We ran r2SCAN on GaAu2Ni3 (Cmmm, #65) and found that its density is 13.29 g/cm³, its mean distance to the nearest neighbour is 2.527 Å, its lattice constant a is 4.019 Å, its lattice constant b is 11.73 Å, its lattice constant c is 3.391 Å and its mean distance from the Au site to its 12 nearest neighbours is 2.696 Å.
When NiSi (P2_1/c, #14) is calculated with r2SCAN, the density is 6.100 g/cm³, the mean distance to the nearest neighbour is 2.278 Å, the lattice constant a is 4.237 Å, the lattice constant b is 4.262 Å, the lattice constant c is 5.704 Å and the β of the conventional cell is 113.5 °. Experimentally, NiSi (Pnma) has a density of 5.99 g/cm³.
When ScBiGa2O6 (P-3) is calculated with r2SCAN, the density is 6.731 g/cm³, the mean distance to the nearest neighbour is 1.997 Å, the lattice constant a is 5.930 Å, the lattice constant c is 11.89 Å and the mean distance from the Bi site to its first shell of neighbours is 2.402 Å.
When AlCuSc2O5 (P3m1, #156) is calculated with r2SCAN+rVV10, the density is 4.215 g/cm³, the mean distance to the nearest neighbour is 1.998 Å, the lattice constant a is 3.105 Å, the lattice constant c is 12.29 Å and the mean distance from the Al site to its 3 nearest neighbours is 1.899 Å.
When HfMo2Se6 (C2/m, #12) is calculated with r2SCAN+rVV10, the density is 6.911 g/cm³, the mean distance to the nearest neighbour is 2.557 Å, the lattice constant a is 14.49 Å, the lattice constant b is 3.445 Å, the lattice constant c is 8.733 Å and the β of the conventional cell is 111.5 °.
We ran r2SCAN on Co2Pd3Pt3 (Fmmm) (remark: not the ground state) and found that its density is 14.83 g/cm³, its mean distance to the nearest neighbour is 2.709 Å, its lattice constant a is 7.653 Å, its lattice constant b is 7.670 Å, its lattice constant c is 7.802 Å and its mean distance from the Co site to its 12 nearest neighbours is 2.725 Å.
When TaCo3Al2 (P4/mmm) is calculated with PBEsol, the density is 9.457 g/cm³, the mean distance to the nearest neighbour is 2.475 Å, the lattice constant a is 2.780 Å, the lattice constant c is 9.353 Å and the mean distance from the Ta site to its 8 nearest neighbours is 2.650 Å.
We ran PBEsol on GaTiBr6 (R-3, #148) and found that its density is 4.776 g/cm³, its mean distance to the nearest neighbour is 2.528 Å, its lattice constant a is 6.435 Å, its lattice constant c is 17.36 Å and its mean distance from the Br site to its 2 nearest neighbours is 2.573 Å.
We ran r2SCAN+rVV10 on WPtS3Se (Pm) and found that its density is 7.712 g/cm³, its mean distance to the nearest neighbour is 2.386 Å, its lattice constant a is 5.907 Å, its lattice constant b is 3.342 Å, its lattice constant c is 6.045 Å and its β of the conventional cell is 91.25 °.
We ran HSE06 on Ba6SbP5 (P31m) and found that its density is 4.360 g/cm³, its mean distance to the nearest neighbour is 2.835 Å, its lattice constant a is 8.665 Å, its lattice constant c is 6.447 Å and its mean distance from the Ba site to its 6 nearest neighbours is 3.343 Å.
When Mg4S2SeTe (P3m1, #156) is calculated with PBEsol, the density is 2.956 g/cm³, the mean distance to the nearest neighbour is 2.514 Å, the lattice constant a is 4.205 Å, the lattice constant c is 13.50 Å and the mean distance from the Mg site to its 4 nearest neighbours is 2.567 Å.
We ran PBEsol on CdLi2SiS2Se2 (Fmm2, #42) and found that its density is 3.591 g/cm³, its mean distance to the nearest neighbour is 2.295 Å, its lattice constant a is 7.785 Å, its lattice constant b is 7.984 Å and its mean distance from the Li site to its 4 nearest neighbours is 2.447 Å.
We ran r2SCAN on MnAu4Se4 (I-42m, #121) and found that its density is 8.996 g/cm³, its mean distance to the nearest neighbour is 2.560 Å, its lattice constant a is 5.905 Å, its lattice constant c is 12.27 Å and its mean distance from the Se site to its 5 nearest neighbours is 2.626 Å.
When Cs2AlH5 (P4/mmm) is calculated with r2SCAN, the density is 3.106 g/cm³, the mean distance to the nearest neighbour is 2.079 Å, the lattice constant a is 6.412 Å, the lattice constant c is 3.873 Å and the mean distance from the Cs site to its 10 nearest neighbours is 3.065 Å.
When Cu8RhCoPt4 (P2/m, #10) is calculated with PBEsol, the density is 13.48 g/cm³, the mean distance to the nearest neighbour is 2.554 Å, the lattice constant a is 4.572 Å, the lattice constant b is 2.660 Å, the lattice constant c is 14.78 Å and the β of the conventional cell is 96.28 °.
We ran r2SCAN on Sn5Zn3 (Pmmm, #47) and found that its density is 7.098 g/cm³, its mean distance to the nearest neighbour is 2.906 Å, its lattice constant a is 4.143 Å, its lattice constant b is 5.331 Å, its lattice constant c is 8.364 Å and its mean distance from the Zn site to its 12 nearest neighbours is 3.220 Å.